Simulation summary

r2SCAN+rVV10//rev-vdW-DF2 run on Ni(CO) on the Ni/Si-terminated NiSi(010) surface (b < a < c setting) (remark: the same calculation in rev-vdW-DF2 missed its lab check) finished: E_form using solid Ni and CH4, H2O and H2 gases as references = 0.75 eV
rev-vdW-DF2 run on NH2 on F-precovered Mo(321) (7.2 F/nm²), 1.11 nm² cell (remark: this method missed its lab check on clean surfaces) finished: ΔE_f [NH3(g)/H2(g) reference] = -1.26 eV, adsorption energy relative to that on the clean surface (positive = destabilized) = 0.46 eV
RPBE//rev-vdW-DF2 run on Ni(cyclo[CCHCHCHCH])(NO) adsorbed on Al/Ni-terminated NiAl(110) (remark: the same calculation in rev-vdW-DF2 missed its lab check) finished: formation energy relative to Ni(s), CH4(g), NH3(g), H2O(g) and H2(g) = 10.09 eV
RPBE//rev-vdW-DF2 run on RuF2 adsorbate on Ru/Si-terminated RuSi(110) in the CsCl structure (remark: the same calculation in rev-vdW-DF2 missed its lab check) finished: formation energy relative to Ru(s), HF(g) and H2(g) = 1.26 eV